DFT results

With r2SCAN+rVV10, we obtain for the reaction GaCH3(g) → GaCH3* (adsorption of a growth species) on clean AlN(112̄0) slab (in-plane supercell area of 1.07 nm²) a shortest bond from the adsorbed Ga to the surface's N of 2.03 Å, a shortest bond from the adsorbed Ga to the surface's Al of 2.61 Å and a shortest bond from the adsorbed C to the surface's Al of 2.13 Å.